DFT results

At the r²SCAN+rVV10 level, a Mn interstitial (Mn_{i}) in cristobalite-like GeSe2 (I-42d) shows a dNN(Mn–Se) at q = +2 of 2.55 angstrom, a dNN(Mn–Se) at q = 0 of 2.49 angstrom, a dNN(Mn–Se) at q = -2 of 2.48 angstrom and a dNN(Mn–Se) at q = -3 of 2.45 angstrom.
According to hybrid DFT (HSE06), Mn on the Mo site (Mn_{Mo}) in 2H-MoSe2 has a dNN(Mn–Se) at q = -3 of 2.46 angstrom and a displacement of Mn from the lattice site in charge state -3 of 0.01 angstrom.